Computed values

formula	symmetry	case	functional	remark	result
Ti3MoAl8	Amm2	+1.5% uniaxial strain along [100], other dimensions held	r2SCAN meta-GGA	-	average nearest-neighbor distance 2.695 Å; minimum first-shell distance around Ti 2.695 Å; first-shell Ti bond distance (max.) 3.060 Å
CuGaS$_2$	P3m1	(0001) biaxial strain, ε$_∥$ = -3%, ε$_⊥$ = 0	DFT (PBEsol)	doubtful	average nearest-neighbor distance 2.189 Å; minimum first-shell distance around S 2.173 Å; first-shell S bond distance (max.) 2.336 Å
GaAlO$_3$	C2/m	in the InAlO$_3$ lattice	DFT (PBE)	-	average nearest-neighbor distance 1.927 Å; Ga-site bond length averaged over the 6 nearest neighbours 2.230 Å
Ni$_3$CuBi$_2$	P$\bar{6}$m2	in the Ni$_3$CuIn$_2$ lattice	DFT (PBE)	-	average nearest-neighbor distance 2.555 Å; Bi-site bond length averaged over the 11 nearest neighbours 2.713 Å
TaV$_2$MoO$_6$	R3	+1% axial strain along [0001] at fixed cross-section	DFT (PBE)	-	average nearest-neighbor distance 2.014 Å; minimum first-shell distance around Ta 2.078 Å; first-shell Ta bond distance (max.) 2.153 Å
Se	P3121	+4.5% shear strain between [11-20] and [1-100]	PBE+D3(BJ)	-	average nearest-neighbor distance 2.440 Å; minimum first-shell distance around Se 2.437 Å; first-shell Se bond distance (max.) 2.451 Å
NaH$_4$N$_3$C$_3$O$_4$	P$\bar{1}$	+2% axial strain along [001] at fixed cross-section	PBE+D3(BJ)	-	average nearest-neighbor distance 1.226 Å; minimum first-shell distance around O 0.988 Å; first-shell O bond distance (max.) 1.261 Å
TiSiO$_4$	I$\bar{4}$	in the SnSiO$_4$ lattice	DFT (PBE)	-	average nearest-neighbor distance 1.662 Å; Ti-site bond length averaged over the 4 nearest neighbours 1.810 Å
AuGaS$_2$	P3m1	in the AuInS$_2$ lattice	DFT (PBEsol)	-	average nearest-neighbor distance 2.399 Å; Ga-site bond length averaged over the 4 nearest neighbours 2.469 Å
Be$_3$ZnO$_4$	I$\bar{4}$2m	(001) biaxial strain, ε$_∥$ = +1.5%, ε$_⊥$ = 0	DFT (PBEsol)	-	average nearest-neighbor distance 1.712 Å; minimum first-shell distance around O 1.669 Å; first-shell O bond distance (max.) 1.704 Å
AgCuCoSn	Pmm2	shear strain of +4.5% between the [010] and [100] directions	DFT (PBEsol)	-	average nearest-neighbor distance 2.618 Å; minimum first-shell distance around Ag 2.722 Å; first-shell Ag bond distance (max.) 2.963 Å
NbHfSTe3	P3m1	in the NbReSTe3 lattice	r²SCAN+rVV10	-	average nearest-neighbor distance 2.696 Å; Hf-site bond length averaged over the 6 nearest neighbours 2.683 Å
TiSi$_3$O$_8$	P3m1	in the GeSi$_3$O$_8$ lattice	DFT (PBEsol)	-	average nearest-neighbor distance 1.607 Å; Ti-site bond length averaged over the 4 nearest neighbours 1.753 Å
Ti$_3$Mo$_3$Co$_7$	R3m	(11$\bar{2}$0) biaxial strain, ε$_∥$ = +1.5%, ε$_⊥$ = 0	DFT (PBEsol)	-	average nearest-neighbor distance 2.457 Å; minimum first-shell distance around Co 2.347 Å; first-shell Co bond distance (max.) 2.882 Å
Sr$_2$H$_2$ClBr	P4mm	shear strain of +6.75% between the [110] and [001] directions	DFT (PBEsol)	-	average nearest-neighbor distance 2.634 Å; minimum first-shell distance around H 2.430 Å; first-shell H bond distance (max.) 2.505 Å
TiSSe	-	2D sheet, in the SnSSe lattice	DFT-LDA	-	average nearest-neighbor distance 2.490 Å; out-of-plane distance between the outermost atoms 2.659 Å; Ti-site bond length averaged over the 6 nearest neighbours 2.519 Å
MgZnSSe	P3m1	in the CdZnSSe lattice	r2SCAN meta-GGA	-	average nearest-neighbor distance 2.464 Å; Mg-site bond length averaged over the 4 nearest neighbours 2.533 Å
TiBr$_3$	-	2D sheet	DFT (PBEsol)	-	average nearest-neighbor distance 2.551 Å; out-of-plane distance between the outermost atoms 2.988 Å; lattice parameter a 6.267 Å; Ti-site bond length averaged over the 6 nearest neighbours 2.551 Å
GaAl3O6	R3	+2% uniaxial strain along [11-20], other dimensions held	DFT (PBEsol)	-	average nearest-neighbor distance 1.883 Å; minimum first-shell distance around Ga 1.916 Å; first-shell Ga bond distance (max.) 2.125 Å
CuGaOSe	P3m1	on the lattice of CuGaOTe	DFT (PBEsol)	-	average nearest-neighbor distance 2.213 Å; Se-site bond length averaged over the 4 nearest neighbours 2.438 Å
HfTaSe$_4$	-	2D sheet, ε$_{biax}$ = +1.5% in plane	DFT (PBE)	-	average nearest-neighbor distance 2.639 Å; out-of-plane distance between the outermost atoms 3.213 Å; minimum first-shell distance around Hf 2.683 Å; first-shell Hf bond distance (max.) 2.691 Å
In3GaAs4	R3m	+3.6% uniaxial strain along [0001], other dimensions held	DFT (PBE)	-	average nearest-neighbor distance 2.638 Å; minimum first-shell distance around Ga 2.550 Å; first-shell Ga bond distance (max.) 2.612 Å
Mo$_3$WS$_5$Se$_3$	P3m1	(0001) biaxial strain, ε$_∥$ = +1.6%, ε$_⊥$ = 0	PBE+D3(BJ)	-	average nearest-neighbor distance 2.446 Å; minimum first-shell distance around Mo 2.412 Å; first-shell Mo bond distance (max.) 2.532 Å
In4GaPAs4	I4mm	+2.25% biaxial strain in the (001) plane, other dimensions held	DFT (PBE)	-	average nearest-neighbor distance 2.740 Å; minimum first-shell distance around As 2.662 Å; first-shell As bond distance (max.) 3.058 Å